Q: What does LDA give for Hf2N5W2 in C2/m, no. 12 (+3% biaxial strain in the (001) plane)?
A: The lattice constant a is 9.861 Å, the lattice constant b is 4.358 Å, the lattice constant c is 6.766 Å, the density is 12.82 g/cm³, the mean distance to the nearest neighbour is 2.099 Å and the shortest distance from N to its first shell of neighbours is 2.011 Å.

Q: What does PBEsol give for Cd2MgO4Zn in Pm, no. 6?
A: The lattice constant a is 5.276 Å, the lattice constant b is 3.408 Å, the lattice constant c is 6.130 Å, the density is 5.702 g/cm³, the mean distance to the nearest neighbour is 2.023 Å and the β of the conventional cell is 90.04 °.